Simulation summary

CsGa2RbS4 (#5); r2SCAN; mean high-frequency relative permittivity 3.520; long-wavelength index of refraction (isotropic average) 1.876
In5N4P (#160), P = 5 GPa; PBEsol; lowest q = 0 optical phonon frequency ν_opt (minus sign if imaginary) 31.20 cm-1
Ga2InSb3 (#20); PBEsol (remark: without LO-TO splitting); highest optical phonon frequency at Γ 213 cm-1
Ag2GaGeInO6 (#5); vdW-DF3-opt1; hole conductivity effective mass (directional harmonic mean) 1.811 mₑ; alloy formation enthalpy from the C2/m parent compounds Ag2In2GeO6 and Ag2Ga2GeO6 13.19 meV atom⁻¹
Cd2HgMg2Te5 (#44), (100) plane strained biaxially by +1.6%; PBEsol; lowest q = 0 optical phonon frequency ν_opt (minus sign if imaginary) 23.60 cm-1
In2Se4Sr (#97); rMS-RPBEl; computed band gap 2.12 eV
AgAu4Ba2Cd2Zn (#21); HISS; DOS within ~0.4 eV of EF 0.352 states/eV per atom
Cd3SeTe5Zn3 (#156); PBEsol; elastic tensor component C33 88.43 GPa; elastic tensor component C44 14.47 GPa; Voigt-Reuss-Hill Poisson ratio ν_VRH 0.333; polycrystalline longitudinal sound velocity 3.441 km s⁻¹; isotropic aggregate VS 1.721 km s⁻¹; θD from elastic constants 184.9 K
Al2Hf3Nb (#164); WC; DOS within ~0.2 eV of EF 0.889 states/eV per atom
RbScO2 (P63/mmc), +2% uniaxial strain along [1-100]; r2SCAN; static relative permittivity 18.1
beta-GaS (#194); rSCAN; computed direct gap Eg,dir 2.206 eV [lab value: smallest direct gap 2.83 eV (single crystal, 298 K, peak position, possibly excitonic, reflection peak)]
Rh3W (#194); PBEsol+DMFT; maximum PM-phase persistent d-shell moment 0.078 μ_B; largest unscreened (instantaneous) d-shell local moment 1.278 μ_B; mass enhancement m*/m 1.148
AsInSeZn (#160), (0001) plane strained biaxially by +1%; MACE-MPA-0 (machine-learned potential); energy relative to the unstrained structure 1.769 meV atom⁻¹; average of the two in-plane principal stresses (tension taken as positive) 1.041 GPa
RbCrS2 (R3m), +2% biaxial strain in the (10-10) plane; PBEsol0; magnetic moment 0.75 μB per atom
FI3K2V (#71); r2SCAN+D3(BJ)-ATM; magnetic moment 0.43 μB per atom
NiB4 (R-3m), -2% biaxial strain in the (0001) plane; LDA; V/N 6.9 Å3/atom
HfVW2 (#216); LDA; computed band gap 0.00 eV
As5Ga6InSb2 (#44); r2SCAN; V/N 25.2 Å3/atom
Al3BP3Sb (#25); HSE06; formation energy per atom -0.30 eV per atom
ScZrP (P4/nmm); TPSS; formation energy per atom -1.07 eV per atom
Y2HfN2 (C2/m); optB86b-vdW; DOS within ~0.4 eV of EF 0.597 states/eV per atom
BCa2Pt (#160); SevenNet-l3i5 (machine-learned potential); formation energy per atom -0.56 eV per atom
LaRuSi3 (#107); HSE06; lowest q = 0 optical phonon frequency ν_opt (minus sign if imaginary) 141.8 cm-1
CuFePd2 (#123), -0.75% [001] uniaxial strain; HISS (remark: doubtful: it relaxed to a cell whose proportions differ from the given one's by over 8%); DOS within ~0.2 eV of EF 0.204 states/eV per atom; spin polarisation of the electronic states near the Fermi level -13.05 %; maximum local spin moment 3.636 μ_B; uniaxial normal stress (compression negative) 2.664 GPa